First-principles data

Compound  Space group  Case  Theory  Remark  G/A (ballistic) across (0001) [×10¹⁵ S/m²]  G/A (ballistic) across (101̄0) [×10¹⁵ S/m²]  G/A (ballistic) across (112̄0) [×10¹⁵ S/m²]  G/A (ballistic) across (101̄1) [×10¹⁵ S/m²]
Li₂Pt  No. 191  crystal structure from r2SCAN  LAK  the lattice has imaginary phonons at 295 K in one or more functionals  0.877  0.310  0.302  0.727